Calculated properties

Compound  Space group  Method  Formation energy per atom [eV atom⁻¹]  measured
cubic PdTe$_{2}$  Pa$\bar{3}$, cubic  r²SCAN  -0.29  PdTe2 (P-3m1): formation enthalpy -75.75 kJ/mol (298.15 K, solution calorimetry)
KTaWSi4N8  Pmc21  r²SCAN  -1.15  -
Na2Pt  Pn-3m  r2SCAN+rVV10  0.53  -
LiAuGa2Te4  I-42m  r2SCAN+rVV10  -0.45  -